First-principles data

1. MoCu2Se4 in #121: the RPA on a reaction (on r2SCAN's orbitals, with some energies from r2SCAN) (remark: from its rivals) average discharge voltage to a 0.05 V cutoff vs. Li metal (RPA) 1.67 V
2. MoSc2O6 in #136: the RPA on a reaction (on r2SCAN's orbitals, with some energies from r2SCAN) (remark: from its rivals) average discharge voltage to a 0.05 V cutoff vs. Li metal (RPA) 1.88 V
3. NbZrSe4 in #10: the RPA on a reaction (on r2SCAN's orbitals, with some energies from r2SCAN+rVV10) (remark: from its rivals) average discharge voltage to a 0.05 V cutoff vs. Li metal (RPA) 1.27 V
4. CoNiS4 in #14: the RPA on a reaction (on r2SCAN's orbitals, with some energies from r2SCAN) (remark: from its rivals) average discharge voltage to a 0.05 V cutoff vs. Li metal (RPA) 2.03 V
5. NbCu3O4 in #121: the RPA on a reaction (on r2SCAN's orbitals, with some energies from r2SCAN) (remark: from its rivals) average discharge voltage to a 0.05 V cutoff vs. Li metal (RPA) 1.31 V
6. titanium monosulfide in #187: the RPA on a reaction (on r2SCAN's orbitals) average discharge voltage to a 0.05 V cutoff vs. Li metal (RPA) 0.71 V
7. Co5O8 in #216: the RPA on a reaction (on r2SCAN's orbitals, with some energies from r2SCAN) (remark: from its rivals) average discharge voltage to a 0.05 V cutoff vs. Li metal (RPA) 2.12 V
8. Ni3Hf4P8 in #115: the RPA on a reaction (on r2SCAN's orbitals, with some energies from r2SCAN) (remark: from its rivals and with the correction of another form of a product) average discharge voltage to a 0.05 V cutoff vs. Li metal (RPA) 0.65 V
9. Ta2ZrSe6 in #12: the RPA on a reaction (on r2SCAN's orbitals, with some energies from r2SCAN+rVV10) (remark: from its rivals) average discharge voltage to a 0.05 V cutoff vs. Li metal (RPA) 1.36 V
10. hexagonal zirconium monoxide in #189: the RPA on a reaction (on r2SCAN's orbitals) average discharge voltage to a 0.05 V cutoff vs. Li metal (RPA) 0.40 V
11. wolframite-type scandium niobate: the RPA on a reaction (on r2SCAN's orbitals) average discharge voltage to a 0.05 V cutoff vs. Li metal (RPA) 1.12 V
12. VTaO5 in #62: the RPA on a reaction (on r2SCAN's orbitals) average discharge voltage to a 0.05 V cutoff vs. Li metal (RPA) 1.24 V